First-principles data

When Fm-3m Li2Se(110) on Pmc21 AlInN2(100) [wurtzite (11-20)] is calculated with r2SCAN+rVV10, the work of separation is 1.20 J/m², the shortest distance across is 1.93 Å and the interface dipole is -0.993 eV.
We ran r²SCAN on Ta2N3F (Amm2) and found that its net magnetic moment is 0.0 μB per atom.
When the junction between Hg0.6875Zn0.1875Cd0.125Te and Hg0.375Cd0.625S0.25Te0.75 (substrate: CdTe(110)) is calculated with HSE06+SOC, the electron barrier from the first layer into the second is 0.0323 eV, the hole barrier from the first layer into the second is 0.214 eV, the computed first layer's gap is 0.132 eV and the computed second layer's gap is 0.378 eV.
When P42/mnm MgF2(101) on P63mc BeO(10-10), fit 2 is calculated with r2SCAN+rVV10 with HSE06 band edges, the valence offset (film less substrate) is -2.36 eV and the conduction offset (film less substrate) is -2.32 eV.
We ran r2SCAN+rVV10 on trigonal Si3N4(10-10) covered by AlN(11-20) and found that its work of separation is 2.51 J/m², its shortest distance across is 1.52 Å and its interface dipole is -2.14 eV.
When In0.375Al0.625P0.9375Sb0.0625/ZnSe0.375Te0.625 on In0.3125Ga0.6875As(110) is calculated with HSE06+SOC (remark: this method failed a lab check: barrier for electrons), the electron barrier from the first layer into the second is 0.259 eV.
We ran r2SCAN+rVV10 on MgI2(0001) covered by TaO2(110) (remark: this method failed a lab check: work of separation) and found that its work of separation is 0.409 J/m².
We ran r2SCAN+rVV10 on TiO2(101) (P4_2/mnm) covered by InGaZnO4(11-20) and found that its work of separation is 1.17 J/m², its shortest distance across is 1.76 Å and its interface dipole is -0.661 eV.
When the V(110)/corundum-structured Al2O3(01−12) interface is calculated with r2SCAN+rVV10 (remark: this method failed a lab check: a work of adhesion's change between two substrates), the work of separation is 2.24 J/m², the work of adhesion (at most twice the metal's surface energy) is 2.24 J/m² and the contact angle is 104 degrees.
When I4/mmm ZrH2(101) on Fm-3m CdF2(110), fit 3 is calculated with r2SCAN+rVV10 with HSE06 band edges (remark: this method failed a lab check: a barrier's change between two metals on one substrate), the electron barrier is 0.119 eV and the hole barrier is 5.11 eV.
We ran r2SCAN+rVV10 on Ca3BiN(110) covered by Rb2O(110) and found that its work of separation is 1.09 J/m², its shortest distance across is 2.21 Å and its interface dipole is -1.42 eV.
We ran r2SCAN+rVV10 on MgO(100) covered by FeRh(100), coincidence cell 2 and found that its shortest distance across is 2.34 Å and its interface dipole is 1.62 eV.
We ran r2SCAN+rVV10 on SrCaGe(101) covered by BaCl2(101), coincidence cell 3 and found that its work of separation is 0.834 J/m², its shortest distance across is 2.81 Å and its interface dipole is 1.48 eV.
When Be2SiC2 (P42/nmc) is calculated with r2SCAN+rVV10, the volume is 8 Å³ per atom.
When CuInO2(01-12) covered by Au(111) is calculated with r2SCAN+rVV10, the shortest distance across is 2.45 Å and the interface dipole is 0.574 eV.
We ran HSE06+SOC on the junction between GaAs1−xSbx (x = 0.75) and In0.1875Al0.8125As0.75Sb0.25 (substrate: In0.75Al0.25As(001)) and found that its electron barrier from the first layer into the second is 0.329 eV, its hole barrier from the first layer into the second is 0.608 eV, its computed first layer's gap is 0.579 eV and its computed second layer's gap is 1.52 eV.